We ran DFT (r2SCAN) on the RhPt2Pd8(001) surface (No. 12) (17.7-Å-thick slab) and found that its average nearest-neighbor distance is 2.696 Å, its slab thickness d between the centres of the outermost atoms is 16.98 Å and its shortest nearest-neighbor distance is 2.615 Å. We ran DFT-PBEsol on La6GeTe3S2 (No. 12) (remark: without LO-TO splitting) and found that its ω_max(Γ) is 243 cm⁻¹. When a Te-for-As substitution (Te_As) (next to 3 Ga and 1 In) in In3GaPAs3 (No. 156) (sublattice concentration 1/12) is calculated with MS0 (remark: doubtful: it includes the strain energy of another functional's geometry), the substitutional energy is 0.5 eV. We ran DFT-PBEsol on BeZn3Se4 (No. 215) and found that its bulk modulus B0 is 68 GPa. We ran HISS on a Zn-for-Mg substitution (Zn_Mg) in Sr2Mg2SiGe (No. 99) (sublattice concentration 1/8) and found that its DOS near EF (about ±0.4 eV) is 0.054 states/eV per atom. We ran DFT-PBEsol on a Mg-for-Al substitution (Mg_Al) (next to 8 Al and 4 Ti) in TiAl2 (No. 141) (sublattice concentration 1/16) and found that its substitutional energy is 0.9 eV. We ran DFT-PBEsol on the orthorhombic SmVO3(001) surface (5.4-Å-thick slab) and found that its average nearest-neighbor distance is 1.940 Å, its slab thickness d between the centres of the outermost atoms is 4.617 Å and its shortest nearest-neighbor distance is 1.783 Å. We ran DFT (r2SCAN) on the GaAl4P2Sb3(010) surface (No. 8) (6.2-Å-thick slab) and found that its surface formation energy is 0.7 J m⁻². When a neutral Mg monovacancy (V_Mg) (site 3 of 3) in SrMg6In6 (No. 12) (supercell of 26 atoms) is calculated with DFT (r2SCAN), the mean radial displacement of the defect's first coordination shell (positive outward) is -0.088 Å and the largest displacement magnitude among host-lattice atoms is 0.197 Å. When neutral Ca on the Au site (Ca_Au) in CaAuZn2Ge (No. 107) (supercell of 25 atoms) is calculated with DFT (r2SCAN), the DOS near EF (about ±0.4 eV) is 0.307 states/eV per atom. When a Li-for-Mg substitution (Li_Mg) (site 2 of 3) in Mg5RhCu4 (No. 123) (sublattice concentration 1/20) is calculated with N12, the DOS near EF (about ±0.4 eV) is 0.312 states/eV per atom. We ran PBEsol+D3(BJ) on the Ba2PbF6(001) surface (No. 71) (19.2-Å-thick slab) and found that its ionization potential (IP) is 5.2 eV. We ran hybrid DFT (HSE06) on the (001) surface of Y2Ge3 (Immm) (8.3 Å film) and found that its calculated band gap is 0.0 eV. When BeCu (Pm-3m) is calculated with hybrid DFT (HSE06), the DOS near EF (about ±0.2 eV) is 0.200 states/eV per atom and the Fermi velocity averaged over the Fermi surface is 14.12 10⁵ m/s. We ran hybrid DFT (HSE06) on Y2Ni2Cu3 (No. 12) and found that its DOS near EF (about ±0.2 eV) is 0.416 states/eV per atom. When a (100) film of YZrAs (about 8 Å thick (on the ordered crystal's own axes)) is calculated with LDA (VWN), the DOS near EF (about ±0.2 eV) is 1.224 states/eV per atom. When a Cl-for-Se substitution (Cl_Se) (next to 2 Cu and 2 Rh) in Cu2RhSe4 (No. 10) (sublattice concentration 1/16) is calculated with GAM, the DOS near EF (about ±0.4 eV) is 0.477 states/eV per atom. When a B-for-C substitution (B_C) (next to 2 Ti and 4 Zr) in ZrTi2C3 (No. 139) (sublattice concentration 1/15) is calculated with DFT (r2SCAN), the DOS near EF (about ±0.4 eV) is 0.157 states/eV per atom. When a Zn-for-Ag substitution (Zn_Ag) in YAg2Al (No. 225) (sublattice concentration 1/32) is calculated with hybrid DFT (HSE06) (remark: doubtful: the k-mesh, or the interpolation on it, may be too coarse), the DOS near EF (about ±0.4 eV) is 0.380 states/eV per atom. We ran DFT-PBEsol on the CdSn3Se4(10-10) surface (No. 166) (6.0-Å-thick slab) and found that its ionization potential (IP) is 4.8 eV. When a Ca-for-Sc substitution (Ca_Sc) in K2ScRuO6 (No. 225) (sublattice concentration 1/4) is calculated with HSE12s (remark: doubtful: the cells may be in different spin or electronic states, so their differences needn't come from the stated change), the DOS near EF (about ±0.4 eV) is 0.233 states/eV per atom. We ran SevenNet-l3i5 (machine-learned potential) on BaZrNb2O8 (P-3m1) and found that its ΔEf is -2.8 eV/atom. When B substituting for N in La3ZnN (R-3c) (1 in 6) is calculated with SevenNet-l3i5 (machine-learned potential), the substitutional energy is 3.6 eV. We ran HISS on Zr6GeSb2 (P31m) and found that its DOS near EF (about ±0.4 eV) is 0.357 states/eV per atom. We ran DFT (r2SCAN) on Sn4Ge3C (No. 215) and found that its density is 5.809 g/cm³, its average nearest-neighbor distance is 2.426 Å, its cell length a is 5.862 Å, its mean interatomic distance between carbon and its 4 nearest neighbouring atoms is 2.307 Å and its mean interatomic distance between germanium and its 4 nearest neighbouring atoms is 2.625 Å. We ran SOGGA on Hf4TiC2N3 (Immm) and found that its DOS near EF (about ±0.4 eV) is 0.312 states/eV per atom. We ran DFT (r2SCAN) on an Y-for-Ta substitution (Y_Ta) in Ta2O5 (No. 65) (sublattice concentration 1/8) (remark: doubtful) and found that its substitutional energy is 3.6 eV. We ran hybrid DFT (HSE06) on an As-for-Sb substitution (As_Sb) in InGa3P3Sb (No. 25) (sublattice concentration 1/4) and found that its substitutional energy is -0.7 eV. We ran hybrid DFT (HSE06) on a (100) film of Ta4N5 (about 14 Å thick, with O for the outermost N) and found that its DOS near EF (about ±0.2 eV) is 0.227 states/eV per atom. When an Al-for-Cu substitution (Al_Cu) in chalcopyrite-type CuPN2 (sublattice concentration 1/8) is calculated with DFT (LDA) (remark: doubtful: it includes the strain energy of another functional's geometry), the substitutional energy is 1.8 eV. When a neutral Zn monovacancy (V_Zn) (site 2 of 6) in Zn2SSe (No. 8) (supercell of 24 atoms) is calculated with WC (remark: doubtful), the net magnetic moment of the simulation cell (spin only) is 0.312 μ_B and the largest on-site spin moment is 0.078 μ_B. When the TiTa2W2Mo4(100) surface (No. 12) (19.2-Å-thick slab) is calculated with r2SCAN+SOC, the surface formation energy is 3.3 J m⁻².